DFT results

H-terminated diamond(111) with a single H on every uppermost C atom, etch step (*C)3CH + HCl(g) → (*C)3CCl + H2(g) (HCl replacing H), 0.88 nm² cell / transition-state theory on rev-vdW-DF2//r²SCAN+rVV10 (remark: r2SCAN+rVV10 missed its lab check on barriers; the saddle may be that of another motion) / log10 reaction rate (s⁻¹ per free site, from gas, 1 Torr, 25 °C): -36.0 / log10 reaction rate (s⁻¹ per free site, from gas, 1 Torr, 250 °C): -18.5 / log10 reaction rate (s⁻¹ per free site, from gas, 1 Torr, 600 °C): -8.8 / base-10 logarithm of the first-order rate constant in s⁻¹ for reaction of the adsorbed reactant at 25 °C: -29.9
α-cristobalite SiO2(101) with a single-silanol surface concentration of 4.9 × 10¹⁴ cm⁻², reaction Ge-O-H* + TiCl4 → Ge-O-TiCl3* + HCl (next cycle's ligand exchange; following O-H* + GeCl4 → O-GeCl3* + HCl and then O-GeCl3* + H2O → O-GeCl2(OH)* + HCl and then O-GeCl2(OH)* + H2O → O-GeCl(OH)2* + HCl and then O-GeCl(OH)2* + H2O → O-Ge(OH)3* + HCl; the grafted Ge is bonded to one O of the surface), 1.63 nm² cell / transition-state theory on rev-vdW-DF2//r²SCAN+rVV10 (remark: r2SCAN+rVV10 missed its lab check on barriers) / log10 reaction rate (s⁻¹ per free site, from the gas, 1 Torr, 100 °C): 2.1 / log10 reaction rate (s⁻¹ per free site, from the gas, 1 Torr, 200 °C): 2.0 / log10 reaction rate (s⁻¹ per free site, from the gas, 1 Torr, 300 °C): 1.9 / log10 reaction rate (s⁻¹ per free site, from the gas, 1 Torr, 400 °C): 1.9 / log10 of the first-order rate constant in s⁻¹ for barrier crossing from the adsorbed state at 100 °C: 5.9 / log10 of the first-order rate constant in s⁻¹ for barrier crossing from the adsorbed state at 200 °C: 7.5
OH-functionalized amorphous InGaZnO4 (6.9 groups/nm²), reaction OH* + H2O2 → OOH* + H2O (surface group's replacement), 1.16 nm² cell / transition-state theory on RPBE//r²SCAN+rVV10 (remark: not checked against measurements; a higher saddle may lie on the way; one patch of a glass that a learned potential made) / log10 reaction rate (s⁻¹ per free site, from the gas, 1 Torr, 200 °C): -5.0 / log10 reaction rate (s⁻¹ per free site, from the gas, 1 Torr, 300 °C): -4.3 / log10 reaction rate (s⁻¹ per free site, from the gas, 1 Torr, 400 °C): -3.8
hydrogen-passivated germanium (111) surface, reaction GeH4(g) + H* → GeH3* + H2(g) (exchange with a surface group; the molecule's Ge atom gives one of its own H atoms to the leaving group, and takes the surface's) at a surface Ge atom, 1.25 nm² cell / transition-state theory on ωB97M-V//r²SCAN+rVV10 (remark: not checked against measurements) / base-10 logarithm of the per-site rate (s⁻¹, per free site) of barrier crossing from the gas at 1 Torr and 300 °C: -13.1 / base-10 logarithm of the per-site rate (s⁻¹, per free site) of barrier crossing from the gas at 1 Torr and 400 °C: -10.4 / base-10 logarithm of the per-site rate (s⁻¹, per free site) of barrier crossing from the gas at 1 Torr and 500 °C: -8.3
hydrogen-passivated (2×1) reconstruction of the silicon (001) surface, outside the reaction site, reaction SiHCl3(g) → SiHCl2* + Cl* (dissociative adsorption; SiHCl2 goes to the P atom and Cl to the Si atom) at the two atoms of one dimer (bare Si and bare P), 2.36 nm² cell / transition-state theory on r²SCAN+rVV10 (remark: this method missed its lab check on barriers) / base-10 logarithm of the per-site rate (s⁻¹, per free site) of barrier crossing from the gas at 1 Torr and 400 °C: -1.7 / base-10 logarithm of the per-site rate (s⁻¹, per free site) of barrier crossing from the gas at 1 Torr and 600 °C: -1.1 / base-10 logarithm of the per-site rate (s⁻¹, per free site) of barrier crossing from the gas at 1 Torr and 800 °C: -0.7 / base-10 logarithm of the per-site rate (s⁻¹, per free site) of barrier crossing from the gas at 1 Torr and 1000 °C: -0.4 / log₁₀ of the first-order rate constant for reaction from the adsorbed state, in s⁻¹, at 400 °C: 7.0 / log₁₀ of the first-order rate constant for reaction from the adsorbed state, in s⁻¹, at 600 °C: 8.0
α-AlF3 (01-12) surface with one additional AlF3 unit on it, ligand transfer F* + SOCl2 → Cl* + SOFCl, which hands Cl to the added Al atom (originally bonded to 5 F), 1.92 nm² cell / transition-state theory on ωB97M-V//r²SCAN+rVV10 (remark: r2SCAN+rVV10 missed its lab check on barriers; a lower path may exist; the barrier may be largely the molecule's release from another site) / log10 of the rate per empty site in s⁻¹ for gas-phase reactant at 1 Torr crossing the barrier at 350 °C: -8.1 / log10 of the first-order rate constant in s⁻¹ for reaction of the adsorbed reactant at 150 °C: -17.9 / log10 of the first-order rate constant in s⁻¹ for reaction of the adsorbed reactant at 250 °C: -11.9 / log10 of the first-order rate constant in s⁻¹ for reaction of the adsorbed reactant at 350 °C: -7.9
hydroxylated monoclinic ZrO2(-111), with 4.5 bridging OH per nm², reaction O-AlEt2* + H2O → O-AlEt(OH)* + C2H6 (co-reactant's ligand exchange; following O-H* + AlEt3 → O-AlEt2* + C2H6; the grafted Al is bonded to two O of the surface), 1.33 nm² cell / transition-state theory on rev-vdW-DF2//r²SCAN+rVV10 (remark: r2SCAN+rVV10 missed its lab check on barriers; a higher saddle may lie on the way; a lower path may exist; the barrier may be largely the molecule's release from another site) / log10 reaction rate (s⁻¹ per free site, from the gas, 1 Torr, 400 °C): -0.5 / log10 of the first-order rate constant in s⁻¹ for barrier crossing from the adsorbed state at 100 °C: -8.4 / log10 of the first-order rate constant in s⁻¹ for barrier crossing from the adsorbed state at 200 °C: -4.0 / log10 of the first-order rate constant in s⁻¹ for barrier crossing from the adsorbed state at 300 °C: -1.1 / log10 of the first-order rate constant in s⁻¹ for barrier crossing from the adsorbed state at 400 °C: 0.9
a-Si3N4 surface model with 4.3 NH2 sites and 4.3 NH sites per nm², etch step (*N)2Si(OH)2 + H2O(g) → (*N)Si(OH)3 + *NH (H2O breaking the Si-N back bond; once the site has reacted with 1 H2O), at the Si that starts bonded to O at 1.65, O at 1.66, N at 1.74 and N at 1.74 Å, whose 1.74 Å bond breaks, 1.16 nm² cell / transition-state theory on r²SCAN+rVV10 (remark: this method missed its lab check on barriers; its edge-sharing tetrahedra may be unusually reactive; one patch of a glass that a learned potential made; one site of one small amorphous model; the surface is metastable, as it has a lower form) / log10 reaction rate (s⁻¹ per free site, from gas, 1 Torr, 250 °C): -6.1 / log10 reaction rate (s⁻¹ per free site, from gas, 1 Torr, 600 °C): -2.9 / base-10 logarithm of the first-order rate constant in s⁻¹ for reaction of the adsorbed reactant at 25 °C: -13.1 / base-10 logarithm of the first-order rate constant in s⁻¹ for reaction of the adsorbed reactant at 250 °C: -2.0 / base-10 logarithm of the first-order rate constant in s⁻¹ for reaction of the adsorbed reactant at 600 °C: 4.0